Calculated properties

formula	space group	system	functional	remark	result	experiment
rhombohedral BiOF	R$\bar{3}$m, No. 166	under 9 GPa pressure	r2SCAN0	-	calculated band gap 5.06 eV	BiOF (P4/nmm) at ambient pressure: band gap 3.4 eV
Ta2Ti2S6TeSe	Cm	-	r2SCAN meta-GGA	-	density 5.375 g/cm³; mean distance to the nearest neighbour 2.481 Å; lattice constant a 11.98 Å; lattice constant b 6.905 Å; lattice constant c 8.719 Å; β of the conventional cell 132.8 °	-
B2 AlPd	-	+1.6% biaxial (001) strain at constant perpendicular cell length	GW (G0W0@PBEsol)	-	calculated band gap 0.00 eV	-
orthorhombic NiPtFe$_{3}$Cr	Pmm2, No. 25	under 2.5 GPa pressure	GAM	doubtful	net moment 1.03 μB per atom	-
orthorhombic FeAu$_{2}$GeSe$_{4}$	Pmn2$_{1}$, No. 31	-	DFT (PBEsol)	not the ground state	net moment 0.43 μB per atom	-
Li2HgGeS3Se	P1	P1 order with 67% unlike pairs	revM06	-	calculated band gap 4.56 eV	-
monoclinic Al$_{3}$S$_{4}$	C2/m, No. 12	-	rVV10	-	volume 18.2 Å³ per atom	-
ε-InAu$_{3}$	-	+2.25% (001) biaxial strain	vdW-DF-cx	-	density of states within about 0.2 eV of the Fermi level 0.323 states/eV per atom	-
rhombohedral PbSrCl$_{6}$	R$\bar{3}$, No. 148	-	r2SCAN meta-GGA	-	energy of formation -1.51 eV per atom	-
orthorhombic W$_{3}$Sc$_{4}$S	Cmmm, No. 65	-	BEEF-vdW	-	density of states within about 0.2 eV of the Fermi level 0.819 states/eV per atom	-
orthorhombic RuScZr	Pmmm, No. 47	-	r2SCAN-L	-	volume 19.2 Å³ per atom	-
cubic Ni$_{7}$Ta	Fm$\bar{3}$m, No. 225	-1.5% axial strain in the [110] direction	DFT (PBEsol)	-	volume 11.1 Å³ per atom	-
YScTa2O8	I-4	-	r2SCAN meta-GGA	-	mean electron mass 2.84 electron masses	-
cubic Li$_{5}$La	F$\bar{4}$3m, No. 216	-	PET-OMAD-S (machine-learned potential)	-	energy of formation 0.16 eV per atom	-
monoclinic CaGe$_{2}$O$_{5}$	-	under 8 GPa pressure	HSE06 hybrid DFT	-	onset of strong absorption (10 per μm) 6.346 eV; reflectance at 589 nm 8.428 %; refractive index at 589 nm 1.818; extinction coefficient at 589 nm 0.000; refractive index at 193 nm 2.118; extinction coefficient at 193 nm 0.159	-
PdRu6Sn4	P3m1	at 9 GPa	PBEsol+DMFT	-	largest lasting moment of a d shell in the paramagnet 0.609 μB; largest instantaneous moment of a d shell 1.662 μB; mass enhancement of the quasiparticles 1.424	-
tetragonal Ag$_{5}$MgSr	I$\bar{4}$m2, No. 119	+1% (001) biaxial strain	r2SCAN+SOC	-	density of states within about 0.2 eV of the Fermi level 0.364 states/eV per atom	-
tetragonal Ni$_{2}$Pt$_{5}$	I4/mmm, No. 139	+1% axial strain in the [110] direction	r2SCAN meta-GGA	-	density of states within about 0.2 eV of the Fermi level 1.208 states/eV per atom; spin polarisation near the Fermi level -25.87 %; largest spin moment on one atom 0.825 μB	-
r-BN	-	under 6 GPa pressure	r2SCAN+rVV10	-	mean electron mass 0.45 electron masses	-
rhombohedral HfGa$_{2}$MgO$_{6}$	R3, No. 146	-	HSE06+BSE	-	median energy of the optical transitions 9.394 eV	-
Ba2RuFeO6	Fm-3m	-1.5% uniaxial strain along [111]	r2SCAN meta-GGA	-	lattice constant a 8.015 Å; density 6.808 g/cm³; mean distance to the nearest neighbour 2.150 Å; shortest distance from Ba to its first shell of neighbours 2.814 Å; longest distance from Ba to its first shell of neighbours 2.851 Å; mean transverse strain 0.364 %	-
monoclinic Ga$_{2}$AlIn$_{5}$PAs$_{7}$	Pm, No. 6	-4.5% (100) biaxial strain	B3PW91	-	calculated band gap 1.06 eV	-
tetragonal Pd$_{4}$La$_{2}$As$_{3}$Sb	P$\bar{4}$m2, No. 115	-	PET-OMat-S (machine-learned potential)	-	bulk modulus 101 GPa	-
tetragonal Cu$_{5}$PO$_{4}$Te	P4/nmm, No. 129	-	HSE06 hybrid DFT	-	density 6.013 g/cm³; mean distance to the nearest neighbour 1.911 Å; lattice constant a 6.657 Å; lattice constant c 6.734 Å; mean distance from the Cu site to its first shell of neighbours 2.198 Å	-